Computed values

Formula  Space group  System  Theory  Calculated band gap [eV]
CH3N3O2Se  P-1, triclinic  +0.8% biaxial strain parallel to (010)  HISS  5.83